Task: estimate the DD-PBE0 on HSE06 geometries result for Ca on Ga's site next to Fe on Ga's site in wurtzite GaN in P63mc (charge +1, spin 5/2, about Cs symmetry, nucleus: Ga with 4 N at 1.94 to 1.97 Å, 3.17 Å from the atom with the most spin, mean of 2 alike) (remark: the ground state is unsure).
Answer: nuclear quadrupole coupling constant (NQCC) of gallium-69 8.17 MHz and spin density integrated over the atom's Voronoi cell 0.009 electrons

Task: estimate the PBEsol on HSE06 geometries result for a Mg–C defect pair (Mg(Ga)–C(O)) in monoclinic Ga2O3 (charge 0, spin 1/2, on the O site with 3 Ga at a mean 1.91 Å and the Ga site with 6 O at a mean 2.00 Å, about C1 symmetry, nucleus: Ga with 6 O at 1.89 to 2.09 Å, 4.47 Å from the atom with the most spin).
Answer: nuclear quadrupole coupling constant (NQCC) of gallium-69 -10.3 MHz and spin density integrated over the atom's Voronoi cell 0.003 electrons